[DFT-r2SCAN] Ag₂MgSiSeS₃(11-1) surface (space group Cm) (remark: perhaps lowered by a distortion): surface energy σ = 0.5 J/m2
[DFT-PBEsol] Zr₃HgO(221) surface (space group Pm-3m): surface energy σ = 1.8 J/m2
[r²SCAN+rVV10] ScTe₂(010) surface (space group Immm) (remark: perhaps lowered by a distortion): surface energy σ = 0.5 J/m2
[DFT-r2SCAN] Ti4AlN2 (space group Cmcm), (023) surface: surface energy σ = 2.1 J/m2
[DFT-r2SCAN] Ta₂Mo₂C₃(201) surface (space group C2/m): surface energy σ = 2.1 J/m2
[DFT-r2SCAN] Ti₆Ga₂N(100) surface (space group P4/mmm): surface energy σ = 1.8 J/m2
[DFT-r2SCAN] Y₃GeSe₂(103) surface (space group Immm): surface energy σ = 0.7 J/m2
[DFT-r2SCAN] Ag₂ZnSiSe₄(101) surface (space group I-4): surface energy σ = 0.3 J/m2